Computed values

compound	case	theory	remark	Si 2p3/2 BE (vs. E_vac of the adsorbate-free surface, one-point calibration to experiment) [eV]	Si 2p3/2 CLS relative to the substrate component [eV]	initial-state contribution to the Si 2p3/2 core-level shift relative to the substrate peak [eV]	Si 2p3/2 final-state shift vs. the substrate line [eV]
Si(100)-(2×1):H,OH with one of each on every dimer and all OH along the same edge of the row	surface Si atom (bonded to 3 Si, and to Si of the adsorbate; 1.6 Å below the adsorbate-free surface's top heavy atom) beside reacted SiF2 (turned into F2HOSi (with OH from the slab, on Si)), adsorption density 0.85 nm⁻²	r²SCAN ΔSCF on r²SCAN+rVV10 geometries	its lab check passed, but had no case like this; the surface is metastable, as it has a lower form; other products may be lower	103.69	0.12	-0.07	0.19